DFT results

amorphous oxide with a metal composition of In:Ga:Zn = 1:2:1, O atom (bonded to 1 In, 1 Ga and 2 Zn; 3.71 Å from the defect) at an O vacancy (charge 0; the missing O was bonded to 1 In and 2 Ga; nearest metals Ga at 1.4 Å, In at 1.7 Å, Ga at 2.9 Å, Zn at 3.3 Å and Ga at 3.4 Å) by LAK on r²SCAN geometries (remark: such values missed their lab check; a learned potential made the glass) => ¹⁷O quadrupole coupling C_Q (eQV_zz/h) -3.13 MHz
a-InZnO (In:Zn = 1:1), O atom (bonded to 4 In at 2.10 to 2.22 Å), quenched, defect-free, sample ID 1 by r²SCAN (remark: such values missed their lab check; a learned potential made the glass) => ¹⁷O quadrupole coupling C_Q (eQV_zz/h) -1.66 MHz, ηQ 0.86
InGaZnO₄ quenched into the amorphous state at 3 K ps⁻¹, O atom (neighbours Ga at 1.82 Å (which has 4 O), In at 2.14 Å (6 O), In at 2.22 Å (5 O), In at 2.62 Å (5 O); 2.41 Å from the defect) at an O vacancy holding one H (charge +1; as H on metal; the missing O was bonded to 2 In and 1 Ga; nearest metals Ga at 1.8 Å, In at 2.0 Å, In at 2.4 Å, Zn at 3.2 Å and Zn at 3.3 Å) by r²SCAN (remark: such values missed their lab check; a learned potential made the glass; the sign means little, as η is near 1) => ¹⁷O quadrupole coupling C_Q (eQV_zz/h) -2.87 MHz, ηQ 1
amorphous oxide with a metal composition of In:Ga:Zn = 1:1:4, O atom (bonded to 1 In, 1 Ga and 1 Zn; 3.44 Å from the defect) at an O vacancy (charge 0; the missing O was bonded to 1 In and 3 Zn; nearest metals Zn at 1.5 Å, Zn at 1.7 Å, Zn at 1.8 Å, In at 2.3 Å and Zn at 3.3 Å) by LAK on r²SCAN geometries (remark: such values missed their lab check; a learned potential made the glass) => ¹⁷O quadrupole coupling C_Q (eQV_zz/h) 4.80 MHz
amorphous oxide with a metal composition of In:Ga:Zn = 3:1:2, O atom (bonded to 1 In and 3 Zn; 3.50 Å from the defect) at interstitial H (charge -1; as a hydroxyl; nearest metals Zn at 2.4 Å, Zn at 2.4 Å, Zn at 2.6 Å, In at 2.6 Å and In at 2.7 Å) by LAK on r²SCAN geometries (remark: such values missed their lab check; a learned potential made the glass; it may ionize in a larger cell; metals trap two of the electrons, and in HSE06 such forms are almost never as stable as charge +1) => ¹⁷O quadrupole coupling C_Q (eQV_zz/h) 1.42 MHz
amorphous oxide with a metal composition of In:Ga:Zn = 2:1:1, O atom (bonded to 2 In, 1 Ga and 1 Zn; 2.88 Å from the defect) at interstitial H (charge +1; as a hydroxyl; nearest metals Zn at 2.4 Å, Ga at 2.5 Å, In at 2.6 Å, In at 2.7 Å and In at 2.7 Å) by HSE06 on r²SCAN geometries (remark: such values missed their lab check; a learned potential made the glass; the sign means little, as η is near 1) => ¹⁷O quadrupole coupling C_Q (eQV_zz/h) -2.35 MHz
amorphous In-Ga-Zn oxide (In:Ga:Zn = 2:1:2), O atom (bonded to 1 Ga and 2 Zn at 1.82 to 1.95 Å), defect-free, quenched sample 2 by HSE06 on r²SCAN geometries (remark: such values missed their lab check; a learned potential made the glass) => ¹⁷O quadrupole coupling C_Q (eQV_zz/h) 5.04 MHz
amorphous oxide with a metal composition of In:Ga:Zn = 5:1:3, O atom (bonded to 3 In; 2.93 Å from the defect) at interstitial H (charge -1; as a hydroxyl; nearest metals Zn at 2.6 Å, In at 2.6 Å, Zn at 3.0 Å, In at 3.0 Å and In at 3.2 Å) by HSE06 on r²SCAN geometries (remark: such values missed their lab check; a learned potential made the glass; it may ionize in a larger cell; metals trap two of the electrons, and in HSE06 such forms are almost never as stable as charge +1; includes a lasting rearrangement of the glass) => ¹⁷O quadrupole coupling C_Q (eQV_zz/h) 4.28 MHz
amorphous-phase In₂O₃, O atom (bonded to 4 In; 3.57 Å from the defect) at an O vacancy (charge +2; the missing O was bonded to 4 In; nearest metals In at 1.9 Å, In at 2.3 Å, In at 2.6 Å, In at 2.8 Å and In at 3.0 Å) by r²SCAN (remark: such values missed their lab check; a learned potential made the glass) => ¹⁷O quadrupole coupling C_Q (eQV_zz/h) 2.45 MHz, ηQ 0.32
amorphous oxide with a metal composition of In:Ga:Zn = 5:1:6, O atom (bonded to 1 In and 3 Zn; 3.89 Å from the defect) at interstitial H (charge +1; as a hydroxyl; nearest metals Zn at 2.3 Å, In at 2.4 Å, In at 2.5 Å, Zn at 2.6 Å and In at 3.0 Å) by LAK on r²SCAN geometries (remark: such values missed their lab check; a learned potential made the glass) => ¹⁷O quadrupole coupling C_Q (eQV_zz/h) 1.90 MHz
amorphous oxide with a metal composition of In:Ga:Zn = 4:2:3, O atom (bonded to 1 In, 1 Ga and 1 Zn; 2.97 Å from the defect) at an O vacancy holding one H (charge +1; as H on metal; the missing O was bonded to 1 In, 1 Ga and 1 Zn; nearest metals Ga at 1.9 Å, Zn at 2.3 Å, In at 2.6 Å, Zn at 3.0 Å and In at 3.5 Å) by HSE06 on r²SCAN geometries (remark: such values missed their lab check; a learned potential made the glass) => ¹⁷O quadrupole coupling C_Q (eQV_zz/h) -3.52 MHz
a-InGaO (In:Ga = 1:1), O atom (bonded to 2 In and 1 Ga at 1.88 to 2.32 Å), quenched, defect-free, sample ID 1 by r²SCAN (remark: such values missed their lab check; a learned potential made the glass) => ¹⁷O quadrupole coupling C_Q (eQV_zz/h) 4.77 MHz, ηQ 0.33
amorphous oxide with a metal composition of In:Ga:Zn = 1:1:2, O atom (bonded to 2 In and 1 Ga; 4.00 Å from the defect) at an O vacancy holding one H (charge +1; as H on metal; the missing O was bonded to 1 In and 2 Zn; nearest metals Zn at 1.8 Å, In at 2.0 Å, Zn at 2.8 Å, Zn at 2.9 Å and Zn at 3.0 Å) by HSE06 on r²SCAN geometries (remark: such values missed their lab check; a learned potential made the glass) => ¹⁷O quadrupole coupling C_Q (eQV_zz/h) 5.46 MHz